Computed values

## NbS$_4$W (space group P2/m)
HISS+SOC results
remark: doubtful: it includes the strain energy of another functional's geometry
excess enthalpy over a mechanical mixture of P$\bar{3}$m1 NbS$_2$ and P$\bar{3}$m1 WS$_2$: 7.971 meV/atom